{"formula": "CaPt4As2", "sg": "P42/mnm", "xc": "r2SCAN", "E_form [eV atom⁻¹]": -0.61}
{"formula": "hexagonal VO", "sg": "P6_3/mmc", "xc": "r2SCAN", "E_form [eV atom⁻¹]": -1.88, "lab value": "VO (face-centred cubic, Fm-3m): formation enthalpy -431.8 kJ/mol (298 K)"}
{"formula": "tetragonal NaAgCu2Se2", "sg": "P4/nmm", "xc": "HSE06", "calculated minimum vertical gap between the valence and conduction bands [eV]": 0.16}
{"formula": "trigonal LaMnOsO6", "sg": "P312", "xc": "r2SCAN", "mean atomic volume [A^3/atom]": 12.9}
{"formula": "rhombohedral RbLuO2", "sg": "R-3m", "xc": "HSE06", "calculated band-gap energy [eV]": 5.02}
{"formula": "monoclinic TlZnVO4", "sg": "Cc", "xc": "r2SCAN", "E_form [eV atom⁻¹]": -2.00}
{"formula": "hexagonal CdTl2C6Se2", "sg": "P6_3mc", "xc": "r²SCAN+rVV10", "net spin moment [Bohr magnetons per atom]": 0.00}
{"formula": "orthorhombic Au3In", "sg": "Pmmn", "xc": "r2SCAN", "E_form [eV atom⁻¹]": -0.14}
{"formula": "tetragonal TaVW", "sg": "I4mm", "xc": "r2SCAN", "mean atomic volume [A^3/atom]": 15.7}
{"formula": "LiCrH2O", "sg": "Imm2", "xc": "r2SCAN", "highest magnetic moment on any atom [μB]": 2.14, "spontaneous magnetization [T]": 0.00, "ferromagnetic stabilization energy relative to the lowest competing magnetic order [meV per magnetic atom]": -59}
{"formula": "orthorhombic Pt3Se2Br2", "sg": "Immm", "xc": "r²SCAN+rVV10", "mean atomic volume [A^3/atom]": 23.5}
{"formula": "orthorhombic Er2AlSi2", "sg": "Immm", "xc": "PBE", "remark": "4f moments left out", "net spin moment [Bohr magnetons per atom]": 0.00}